Calculated properties

r2SCAN+rVV10 run on otherwise H-covered Si(110), loss peak (mostly the symmetric C-H stretch of CH3 bonded to Si) in the infrared difference spectrum (after less before, reacting groups only, field normal to the surface, 20 cm-1 line width) of the step SiH2CH3* → SiH* + CH4(g) (at two bonded surface atoms (Si-SiH2CH3 and Si-H)), 1.3 nm² cell (remark: not checked against measurements; this method's intensities are noisy on Si and Ge, and weak ones by twofold or more; the product may have lower forms) finished: IR int. loss (normalized per cell, height-matched single line) = 4.2 km/mol
r2SCAN+rVV10 run on amorphous SiO2 surface with 4.1 OH groups per nm², loss peak (mostly the rock of CH3 bonded to N) in the infrared difference spectrum (after less before, reacting groups only, field normal to the surface, 20 cm-1 line width) of the step O-H* + O-SiMe2(NMe2)* → (O)2SiMe2* + HNMe2 (earlier: SiMe2(NMe2)2 binds at O-H and loses NMe2 as HNMe2), 1.5 nm² per periodic cell (remark: not checked against measurements; one small patch, and a learned potential made the glass; the product may have lower forms) finished: IR int. loss (normalized per cell, height-matched single line) = 44 km/mol
r2SCAN+rVV10 run on β-Si3N4(0001) surface terminated with 6.0 NH2 and 6.0 NH per nm², loss peak (mostly the N-H stretch of weakly hydrogen-bonded NH bonded to two Si) in the infrared difference spectrum (after less before, reacting groups only, field normal to the surface, 20 cm-1 line width) of the step N-H* + SiH3(NiPr2) → N-SiH3* + HNiPr2, 1.5 nm² per periodic cell (remark: not checked against measurements; the product may have lower forms) finished: IR int. loss (normalized per cell, height-matched single line) = 1.9 km/mol
r2SCAN+rVV10 run on hydroxylated m-HfO2(-111) with 2.3 terminal and 2.3 bridging OH groups per nm², loss peak (mostly the O-H stretch of hydrogen-bonded OH bonded to two Hf) in the infrared difference spectrum (after less before, reacting groups only, field normal to the surface, 20 cm-1 line width) of the step O-H* + HfCl4 → O-HfCl3* + HCl, 1.3 nm² per periodic cell (remark: not checked against measurements; the product may have lower forms) finished: IR int. loss (normalized per cell, height-matched single line) = 75 km/mol
r2SCAN+rVV10 run on Ge(001)-(2×1):H surface, loss peak (mostly the antisymmetric Ge-H stretch of GeH2 bonded to two Ge) in the infrared difference spectrum (after less before, reacting groups only, field normal to the surface, 20 cm-1 line width) of the step H* + H* → H2(g) (with both atoms from the first of two neighbouring top atoms that aren't dimerised (GeH-H and GeH-H); each site atom also has an outer H), 2.6 nm² per periodic cell (remark: not checked against measurements; this method's intensities are noisy on Si and Ge, and weak ones by twofold or more; the product may have lower forms) finished: IR int. loss (normalized per cell, height-matched single line) = 23 km/mol